Computed values

amorphous Te0.582As0.15Si0.14Se0.128 was studied in r²SCAN+D3 (remark: a learned potential made the glass), where its formation energy equals 0.00584 eV/atom. Within DFT-r2SCAN, amorphous Si42Sr29Y29 oxynitride with 32% N (remark: a learned potential made the glass) is found to have a formation energy of -2.668 eV/atom. amorphous Si84Sc16 oxynitride with 22% N was studied in DFT-r2SCAN (remark: a learned potential made the glass), where its formation energy equals -2.534 eV/atom. Within r²SCAN+D3, amorphous Te0.85Sb0.15 (remark: a learned potential made the glass) is found to have a formation energy of 0.0613 eV/atom.